{"formula": "SnO(SeO4)", "sg": "C2/c", "case": "gap: G0W0", "xc": "the Bethe-Salpeter equation (on r²SCAN's bands, from G0W0's gap)", "theoretical excitation energy of the lowest bright exciton (using the G0W0 quasiparticle gap) [eV]": 4.37}